Computed values

formula	space group	theory	enthalpy of formation [eV/atom]
CuAl₂Cr₃Se₈	R3m	r2SCAN meta-GGA	-0.86
KTlF₄	P2/c	r2SCAN meta-GGA	-2.38
Pb2O(SeO4)	C2/m	r2SCAN meta-GGA	-1.12
KHgInO3	P-1	r2SCAN meta-GGA	-1.34